Simulation summary

Formula; Space group; System; Method; Remark; Result
uncovered (0001) face of ruthenium; -; "band of the Si-C stretch of CH3 bonded to Si (the lower in wavenumber of 2 such; one mode per cell) at the reacting site after the step SiMe3* → SiMe2* + Me* (earlier: SiMe3(NMe2) dissociates at its bond to NMe2), simulation cell of 1.0 nm²"; PBEsol; the product may have lower forms; average bond length for the stretching mode 1.934 Å
adsorbed Al monomer on compressively strained Ti(0001) (1.5%, biaxial); -; -; transition-state theory on r2SCAN+rVV10 with PBEsol's prefactor; "not checked against measurements; only a scale, as the barrier is under 3 kT"; "hopping rate per path in the easiest direction at 100 °C 2.7e+11 s⁻¹; hopping rate per path in the easiest direction at 250 °C 5.7e+11 s⁻¹; hopping rate per path in the easiest direction at 400 °C 8.7e+11 s⁻¹"
the aqueous cleavage of the Ge-Ge bond of Ge(OH)2F-GeH3 (a cluster model of germanium) by HF; -; 3 further explicit waters, etchant at 1 mol/L, associative path; r2SCAN-D4/SMD//B3LYP-D4; "this method missed its lab check; in ωB97M-V/SMD it lies below a neighboring minimum, so is no barrier from that side"; TS3 Gibbs energy vs. free reactants (2 H transfers, 25 °C) 145.7 kJ/mol
Ir_i in amorphous WO3; -; charge +3, Fermi level at the gap centre, ⟨lowest-energy site⟩ averaged over the simulation cells; HSE06 on r2SCAN geometries; "not checked against measurements; a learned potential made the glass; the glass settled further in some cells"; solution energy referenced to the isolated Ir atom -8.38 eV
amorphous indium-gallium oxide (3:1 In:Ga); -; "O atom (bonded to 2 In and 1 Ga; 2.92 Å from the defect) at an O vacancy holding two H (charge +2; as one H on metal and a hydroxyl; the missing O was bonded to 3 In and 1 Ga; nearest metals Ga at 2.0 Å, In at 2.1 Å, In at 2.2 Å, In at 2.4 Å and In at 3.6 Å)"; r2SCAN; "not checked against measurements; a learned potential made the glass; without the cell's charged background, about 0.2 eV higher per unit of positive charge; with the core hole its sign may differ"; "O 1s binding energy shift without final-state effects, relative to the O average in the defect-free film 0.05 eV; defect-induced initial-state shift in the O 1s binding energy of the same atom 0.29 eV"
RuSi; Pm-3m; pure shear stress on the (110) plane in the [001] direction; r2SCAN; -; "length of the most stretched Ru–Si bond at 0% shear strain 2.523 Å; length of the most stretched Ru–Si bond at 1.4% shear strain 2.540 Å; length of the most stretched Ru–Si bond at 3.5% shear strain 2.566 Å; length of the most stretched Ru–Si bond at 7% shear strain 2.615 Å; length of the most stretched Ru–Si bond at 10.5% shear strain 2.672 Å"
bare MgO(100) surface; -; O atom (bonded to C and Al, and to Mg of the surface) of intact adsorbed AlMe2(OiPr), coverage 0.71 × 10¹⁴ cm⁻²; HSE06 ΔSCF on r2SCAN+rVV10 geometries; its lab check passed, but had no case like this; "binding energy Eb of the oxygen 1s level with respect to the vacuum level of the surface without adsorbates (calibrated to one measured line) 535.55 eV; oxygen 1s core-electron binding energy shift (ΔCEBE) from the same level in the substrate 1.85 eV"
MoP; P-6m2; free-standing 1.13 nm thick (11-20) film, 7 atomic layers, with 5.6 O atoms/nm² adsorbed in an ordered layer on the top face, 300 K, current along [0001]; RPBE on rescaled r2SCAN geometries; "not checked against measurements; functionals differ widely on its moments"; "width-normalized ballistic conductance at ΔEF = -0.2 eV 7.60 G₀/nm; width-normalized ballistic conductance at ΔEF = -0.1 eV 6.45 G₀/nm; width-normalized ballistic conductance at ΔEF = +0.1 eV 7.56 G₀/nm; width-normalized ballistic conductance at ΔEF = +0.2 eV 6.68 G₀/nm"
sinoite (Si2N2O); -; interstitial S diffusion, path: the lowest for long-range travel along one line, charge 0; r2SCAN; "a rival form or path lies close; not checked against measurements"; "migration energy Em at ΔV/V0 = -1.5% (hydrostatic) 0.733 eV; migration energy Em at ΔV/V0 = +1.5% (hydrostatic) 0.464 eV; Em at -2% biaxial (001) in-plane strain 1.026 eV; Em at +2% biaxial (001) in-plane strain 0.114 eV; migration energy at -1% strain under uniaxial stress along [100] 0.786 eV; migration energy at +1% strain under uniaxial stress along [100] 0.423 eV"
2H-AlN; -; Zn–H complex (Zn_Al–H_i), charge -1, spin 1/2, about Cs symmetry, nucleus: Zn with 4 N at 2.01 to 2.04 Å, part of the defect, 2.37 Å from the atom with the most spin; r2SCAN on HSE06 geometries; "this charge is never the stable one; the isotropic part lacks core polarization"; "⁶⁷Zn isotropic hyperfine interaction A_iso 3.76 MHz; ⁶⁷Zn dipolar hyperfine coupling T (A∥ = a_iso + 2T) 0.29 MHz"
polar Pca2₁ phase of Hf0.5Zr0.5O2 with 3.12 cat.% Sr and compensating vacancies on 1.56% of O sites; -; (001)-oriented film at +1% epitaxial strain, biaxial, one Zr16Hf15SrO63 special quasirandom structure, uniform switching through the Pbcm phase, oxygen ions passing through the cation planes; r2SCAN+rVV10; "this method missed its lab check; real films switch at far lower fields"; "intrinsic coercive field from max. dE/dP along the path, forward switching 16.4 MV/cm; homogeneous-switching coercive field from the path's steepest slope, backward 16.4 MV/cm"
a-ZrO2/a-SiO2 stack; -; "O atom (bonded to 1 Si at 1.61 Å and 1 Zr at 1.94 Å with an angle of 136°; 2.8 Å from the defect's centre; 0.4 Å into the amorphous SiO2 from the interface) at an O vacancy (charge 0; 0.3 Å into the amorphous ZrO2 from the interface) in a stack"; PBEsol ΔSCF on HSE06 geometries; "atoms' shifts narrowly missed their lab check; one small model of the interface; includes this model's interface dipole"; "O 1s binding energy shift relative to the average inside the defect-free amorphous ZrO2 0.15 eV; ΔE_init(O 1s) relative to the mean binding energy inside defect-free a-ZrO2 -0.56 eV; O 1s binding energy shift arising from final-state effects, relative to the average line inside the amorphous ZrO2 in the absence of the defect 0.71 eV"
amorphous In-Ga-Zn oxide (In:Ga:Zn = 5:1:3); -; O atom (neighbours Zn at 1.97 Å (which has 4 O), Zn at 1.99 Å (4 O), In at 2.07 Å (5 O), In at 2.20 Å (6 O)), defect-free, quenched sample 6, 1 eV broadening, energy scale calibrated to ZnO's measured peak; r2SCAN with a full core hole; "such values missed their lab check; a learned potential made the glass"; "O K-edge absorption threshold (taken at a cross-section of 0.25 Mb) 532.08 eV; absorption-weighted mean photon energy ⟨E⟩ at the O K edge from 528 to 548 eV 538.40 eV; 1st peak energy in O K-XANES (of 2 peaks) 535.4 eV; energy of the 2nd of 2 peaks in the O K-edge XANES 537.7 eV"
amorphous Ga-Zn oxide (Ga:Zn = 2:1); -; "O atom (bonded to 2 Ga and 1 Zn; 2.92 Å from the defect) at an O vacancy holding one H (charge +1; as H on metal; the missing O was bonded to 3 Ga; nearest metals Ga at 1.6 Å, Ga at 2.2 Å, Ga at 2.7 Å, Zn at 3.2 Å and Ga at 3.5 Å)"; HSE06 on r2SCAN geometries; "such values missed their lab check; a learned potential made the glass"; oxygen-17 quadrupolar coupling C_Q 5.11 MHz
α-cristobalite SiO2(101) with 4.9 Cl per nm²; -; "etch step (*O)2SiCl2 + HCl(g) + H2O(g) → (*O)SiCl3 + *OH + H2O(g) (HCl breaking the Si-O back bond, with H2O as the proton's relay; once the site has reacted with 1 HCl), 1.63 nm² cell"; HSE06-D3(BJ)//r2SCAN+rVV10 with a CCSD(T) cluster correction; not checked against measurements; "E(slab with both reactants co-adsorbed) − E(slab) − ΣE(isolated molecules) -0.50 eV; overall reaction energy (isolated reactants to isolated products) 0.92 eV; energy change on forming the adsorbed products from the separated reactants 0.43 eV"
amorphous In-Ga-Zn-O (In:Ga:Zn = 1:3:6); -; "Zn atom (neighbours O at 1.91, 1.96 and 2.02 Å; H at 1.67 Å; nearest metal Zn at 2.88 Å; 1.67 Å from the defect) at an O vacancy with one H 2.4 Å away (charge -1; as H on metal; the missing O was bonded to 2 In, 1 Ga and 1 Zn; the metals nearest to the vacant site are In at 1.7 Å, Ga at 1.9 Å, Zn at 2.3 Å, In at 2.6 Å and Zn at 3.4 Å)"; LAK on r2SCAN geometries; "such values missed their lab check; a learned potential made the glass; it may ionize in a larger cell; metals trap two of the electrons, and in HSE06 such forms are almost never as stable as charge +1"; "nuclear quadrupole coupling constant C_Q of ⁶⁷Zn -18.1 MHz; ηQ 0.39"